Calculated properties

We ran DFT (r2SCAN) on Mg segregated to a substitutional site at the Σ5 (310)[001] STGB in fcc Cu (0.20 nm² of GB area per Mg atom, stretched perpendicular to the GB plane at 0 K, in-plane lattice parameters fixed, bicrystal of 40 sites, 3.6 Å minimum width, GBs 12 Å apart, strain measured from the undoped bicrystal length, tension taken as positive) and found that its axial stress at an applied strain of 18% is 15.8 GPa and its axial stress at an applied strain of 18.75% is 15.8 GPa.